Computed values

## ordered AlSe0.25S0.75 [P-6m2]
r²SCAN results
direction-averaged hole mass mh (harmonic mean): 0.580 m₀

## CsGeI3 [P4/mbm]
PBE results
direction-averaged hole mass mh (harmonic mean): 0.076 m₀

## ZrTi3O8 [C222]
PBE results
remark: doubtful
direction-averaged hole mass mh (harmonic mean): 2.591 m₀

## GaAl3PAs3 [Cm]
PBE results
direction-averaged hole mass mh (harmonic mean): 0.219 m₀

## CdSbInS4 [I-4]
PBE results
direction-averaged hole mass mh (harmonic mean): 0.658 m₀

## WSeTe, sheet, +2% biaxial strain in its plane
WC results
direction-averaged hole mass mh (harmonic mean): 0.495 m₀

## lead hafnium tin oxide Pb2HfSnO6 [P4/mmm]
r²SCAN results
remark: doubtful
direction-averaged hole mass mh (harmonic mean): 1.661 m₀

## GaNO4 [P3_221]
PBE results
remark: doubtful
direction-averaged hole mass mh (harmonic mean): 3.211 m₀